First-principles data

compound; space group; case; method; remark; result
Zn3Se2Te; P6_3mc; -; DFT-PBEsol; -; "elastic stiffness constant C13 34.08 GPa; elastic stiffness constant C33 115.6 GPa; elastic stiffness constant C44 21.47 GPa; polycrystalline Poisson's ratio ν (Hill average) 0.307"
MnIn2AlZn2S8; C2/m; -; DFT-r2SCAN; -; "average nearest-neighbor distance around In (CN = 6) 2.589 Å; average nearest-neighbor distance around Al (CN = 6) 2.448 Å"
Ca4Ga2Al; R-3m; (10-11) surface, 13.1 Å film; PBEsol+D3(BJ); -; DOS within ~0.2 eV of E_F 0.923 states/eV per atom
Au3Ag5Rh; Imm2; -; vdW-DF3-opt1; doubtful: it includes the strain energy of another functional's geometry; formation enthalpy 0.03 eV per atom